Calculated properties

A surface Hf atom (bonded to 6 O, and to C of the adsorbate; 2.0 Å below the adsorbate-free surface's top heavy atom) beside intact adsorbed hexafluoroacetylacetone (enol) on hydroxylated monoclinic HfO2(-111), with 2.3 terminal OH, 2.3 bridging OH and 2.3 H2O per nm² (coverage 0.76 per nm²) was studied in r²SCAN on r²SCAN+rVV10 geometries (remark: at best metastable, as a reacted form is lower; a bond of the surface opens), where its Bader charge of Hf (ground state) equals 2.62 e and its Bader charge of Hf (with the core hole, counting its charge) equals 2.72 e.